DFT results

- V_O + F near the interface of a-La<sub>2</sub>O<sub>3</sub> on a-SiO<sub>2</sub>, 0.3 Å into the a-SiO<sub>2</sub> from interface 1: HISS (remark: one site in one model; a metastable level in HSE06; includes a wider rearrangement of the stack; its depth differs with its charge; the same calculation in HSE06 missed its lab check) thermodynamic transition level ε(0/-1) relative to the valence band maximum of amorphous La<sub>2</sub>O<sub>3</sub> 3.47 eV